Simulation summary

HSE06 run on NaSn(BF4)F2 [P1] finished: calculated Eg (direct) = 6.28 eV, calculated SOC-corrected band gap = 5.61 eV, calculated direct gap Eg,dir with spin-orbit coupling included = 6.21 eV
r2SCAN+U run on Sr2UF8 [C2/m] finished: calculated Eg (direct) = 2.19 eV, calculated SOC-corrected band gap = 2.05 eV
r2SCAN run on Ba5Sb2O9(O2) [C2/c] finished: calculated Eg (direct) = 3.56 eV, calculated SOC-corrected band gap = 3.57 eV
r2SCAN+rVV10 run on DyCdInCl6 [P-31c] (remark: 4f levels left out) finished: calculated Eg (direct) = 3.13 eV
HSE06 run on Sr3Ac2UN6 [C2/m] finished: calculated Eg (direct) = 2.07 eV, calculated SOC-corrected band gap = 1.82 eV, calculated direct gap Eg,dir with spin-orbit coupling included = 1.88 eV
HSE06 run on Fe3O2F4 [C2] finished: calculated Eg (direct) = 1.34 eV
HSE06 run on CoUSe3 [Pnma] finished: calculated Eg (direct) = 0.14 eV
r2SCAN+rVV10 run on KNaTeCl6 [P312] finished: calculated Eg (direct) = 3.32 eV, calculated SOC-corrected band gap = 2.91 eV
r2SCAN run on Li2SrBe4O6 [P4/ncc] finished: calculated Eg (direct) = 6.18 eV
HSE06 run on Ag3OF2 [Pnma] finished: calculated Eg (direct) = 0.60 eV
HSE06 run on CdAt2 [R-3m] finished: calculated Eg (direct) = 2.34 eV, calculated SOC-corrected band gap = 1.22 eV, calculated direct gap Eg,dir with spin-orbit coupling included = 1.42 eV
HSE06 run on K2TlCdCl5 [Immm] finished: calculated Eg (direct) = 5.18 eV, calculated SOC-corrected band gap = 4.80 eV, calculated direct gap Eg,dir with spin-orbit coupling included = 4.88 eV
r2SCAN+rVV10 run on Rb2LaNdS4 [P2/m] (remark: 4f levels left out) finished: calculated Eg (direct) = 2.72 eV
HSE06 run on double perovskite Ba2CoMoO6 finished: calculated Eg (direct) = 2.83 eV
HSE06 run on Cu2TiF8 [C2/m] finished: calculated Eg (direct) = 4.23 eV
HSE06 run on KPtPaTe3 [Cmcm] finished: calculated Eg (direct) = 0.94 eV, calculated SOC-corrected band gap = 0.87 eV, calculated direct gap Eg,dir with spin-orbit coupling included = 0.94 eV